Computed values

r2SCAN+rVV10 run on initially bare monoclinic WO3(001), after adsorbing 2.8 HBr per nm², removal of one surface atom as H2O(g), 1.08 nm² cell (remark: not checked against measurements; an upper bound) finished: energy required for removal at the least strongly held site found, any ligands being taken from the surface = 1.30 eV
r2SCAN+rVV10 run on rearranged OH-bearing amorphous SiO2 surface at an adsorbed HF coverage of 5.5 nm⁻², removal of one surface atom as H2O(g), 1.45 nm² cell (remark: not checked against measurements; a rebuilt layer, which a real surface needn't reach; an upper bound; one patch of a glass that a learned potential made) finished: energy required for removal at the least strongly held site found, any ligands being taken from the surface = 0.64 eV
rev-vdW-DF2//r2SCAN+rVV10 run on fluorinated hexagonal La2O3(0001) with F in a reconstructed form, after substituting 2 F for each of 0.8 O per nm², removal of one surface atom as LaF3(g), 1.20 nm² cell (remark: not checked against measurements; an upper bound) finished: energy required for removal at the least strongly held site found, any ligands being taken from the surface = 5.78 eV
r2SCAN+rVV10 run on initially bare 4H-SiC(11-20), after adsorbing 18.6 Cl per nm², removal of one surface atom as CCl4(g), 1.07 nm² cell (remark: not checked against measurements; a rebuilt layer, which a real surface needn't reach; an upper bound) finished: energy required for removal at the least strongly held site found, any ligands being taken from the surface = 4.93 eV
rev-vdW-DF2//r2SCAN+rVV10 run on diamond(111), with one H on each top C atom, after replacing 4.6 H per nm² by Cl, removal of one surface atom as CCl2(g), 0.88 nm² cell (remark: not checked against measurements; an upper bound) finished: energy required for removal at the least strongly held site found, any ligands being taken from the surface = 9.90 eV
rev-vdW-DF2//r2SCAN+rVV10 run on initially clean Ir(111) after adsorption of 5.2 O atoms per nm², removal of one surface atom as Ir(g), 0.76 nm² cell (remark: not checked against measurements; an upper bound) finished: energy required for removal at the least strongly held site found, any ligands being taken from the surface = 8.63 eV
RPBE//r2SCAN+rVV10 run on rearranged form of amorphous Si3N4 with F and NH, after adsorbing 3.4 HF per nm², removal of one surface atom as SiF4(g), 1.16 nm² cell (remark: not checked against measurements; a rebuilt layer, which a real surface needn't reach; an upper bound; one patch of a glass that a learned potential made) finished: energy required for removal at the least strongly held site found, any ligands being taken from the surface = 2.44 eV
r2SCAN+rVV10 run on initially bare W(110), after adsorbing 4.7 N per nm², removal of one surface atom as W(g), 0.85 nm² cell (remark: not checked against measurements; an upper bound) finished: energy required for removal at the least strongly held site found, any ligands being taken from the surface = 9.56 eV
RPBE//r2SCAN+rVV10 run on F adsorbed on clean Si(111)-2×2 (adatom and rest-atom structure), 1.3 atoms/nm², removal of one surface atom as SiF2(g), 1.53 nm² cell (remark: not checked against measurements; an upper bound) finished: energy required for removal at the least strongly held site found, any ligands being taken from the surface = 3.08 eV
HSE06//r2SCAN+rVV10 run on initially adsorbate-free p(2×2) buckled-dimer Si0.5Ge0.5(100), bearing 13.1 adsorbed O atoms per nm², removal of one surface atom as Ge(g), 1.23 nm² cell (remark: not checked against measurements; a rebuilt layer, which a real surface needn't reach; an upper bound; one random arrangement of the alloy) finished: energy required for removal at the least strongly held site found, any ligands being taken from the surface = 4.11 eV
rev-vdW-DF2//r2SCAN+rVV10 run on initially bare Nb(110), after adsorbing 9.8 S per nm², removal of one surface atom as Nb(g), 0.92 nm² cell (remark: not checked against measurements; a rebuilt layer, which a real surface needn't reach; an upper bound) finished: energy required for removal at the least strongly held site found, any ligands being taken from the surface = 7.76 eV
r2SCAN+rVV10 run on initially clean InP(110) after adsorption of 4.1 N atoms per nm², removal of one surface atom as In(g), 1.47 nm² cell (remark: not checked against measurements; a rebuilt layer, which a real surface needn't reach; an upper bound) finished: energy required for removal at the least strongly held site found, any ligands being taken from the surface = 3.73 eV
HSE06//r2SCAN+rVV10 run on GaN(10-10), with one NH2 on each top Ga and one H on each top N, after adsorbing 8.1 HCl per nm², removal of one surface atom as GaCl3(g), 0.99 nm² cell (remark: not checked against measurements; an upper bound) finished: energy required for removal at the least strongly held site found, any ligands being taken from the surface = 3.01 eV
rev-vdW-DF2//r2SCAN+rVV10 run on initially clean ZrN(100) after adsorption of 4.8 F atoms per nm², removal of one surface atom as ZrF(g), 0.84 nm² cell (remark: not checked against measurements; an upper bound) finished: energy required for removal at the least strongly held site found, any ligands being taken from the surface = 8.38 eV
RPBE//r2SCAN+rVV10 run on initially bare Au(100), after adsorbing 8.9 Cl per nm², removal of one surface atom as AuCl(g), 1.34 nm² cell (remark: not checked against measurements; a rebuilt layer, which a real surface needn't reach; an upper bound) finished: energy required for removal at the least strongly held site found, any ligands being taken from the surface = 0.51 eV
RPBE//r2SCAN+rVV10 run on germanium (111) surface, fully hydrogen-terminated with one H per top Ge atom, after adsorbing 3.2 H per nm², removal of one surface atom as GeH2(g), 1.25 nm² cell (remark: not checked against measurements; a rebuilt layer, which a real surface needn't reach; an upper bound) finished: energy required for removal at the least strongly held site found, any ligands being taken from the surface = 1.86 eV
rev-vdW-DF2//r2SCAN+rVV10 run on initially clean Rh(100) after adsorption of 0.9 F atoms per nm², removal of one surface atom as Rh(g), 1.15 nm² cell (remark: not checked against measurements; an upper bound) finished: energy required for removal at the least strongly held site found, any ligands being taken from the surface = 6.67 eV
rev-vdW-DF2//r2SCAN+rVV10 run on rearranged form of fluorinated α-Al2O3(1-102), with terminal F and bridging F, after adsorbing 3.3 HF per nm², removal of one surface atom as H2O(g), 1.22 nm² cell (remark: not checked against measurements; a rebuilt layer, which a real surface needn't reach; an upper bound) finished: energy required for removal at the least strongly held site found, any ligands being taken from the surface = 2.67 eV
rev-vdW-DF2//r2SCAN+rVV10 run on HBr/MgO(100) (11.4 molecules nm⁻² adsorbed on the clean surface), removal of one surface atom as MgBr2(g), 1.41 nm² cell (remark: not checked against measurements; a rebuilt layer, which a real surface needn't reach; an upper bound) finished: energy required for removal at the least strongly held site found, any ligands being taken from the surface = 2.03 eV
r2SCAN+rVV10 run on initially clean In0.5Ga0.5As(110) after adsorption of 8.2 Cl atoms per nm², removal of one surface atom as InCl(g), 1.46 nm² cell (remark: not checked against measurements; a rebuilt layer, which a real surface needn't reach; an upper bound; the alloy is an ordered stand-in) finished: energy required for removal at the least strongly held site found, any ligands being taken from the surface = 1.62 eV
rev-vdW-DF2//r2SCAN+rVV10 run on initially bare tetragonal SrTiO3(001), SrO-ended, after adsorbing 14.9 HF per nm², removal of one surface atom as TiF4(g), 1.21 nm² cell (remark: not checked against measurements; a rebuilt layer, which a real surface needn't reach; an upper bound) finished: energy required for removal at the least strongly held site found, any ligands being taken from the surface = 5.50 eV
HSE06//r2SCAN+rVV10 run on initially bare amorphous InGaZnO4, after adsorbing 12.0 HCl per nm², removal of one surface atom as H2O(g), 1.16 nm² cell (remark: not checked against measurements; a rebuilt layer, which a real surface needn't reach; an upper bound; one patch of a glass that a learned potential made) finished: energy required for removal at the least strongly held site found, any ligands being taken from the surface = 0.86 eV
r2SCAN+rVV10 run on initially clean Ag(111) after adsorption of 13.9 H atoms per nm², removal of one surface atom as AgH(g), 0.86 nm² cell (remark: not checked against measurements; an upper bound) finished: energy required for removal at the least strongly held site found, any ligands being taken from the surface = 3.25 eV
rev-vdW-DF2//r2SCAN+rVV10 run on initially clean Co(0001) after adsorption of 28.5 H atoms per nm², removal of one surface atom as Co(g), 0.63 nm² cell (remark: not checked against measurements; a lower structure may exist; an upper bound; its electronic state is in doubt) finished: energy required for removal at the least strongly held site found, any ligands being taken from the surface = 5.66 eV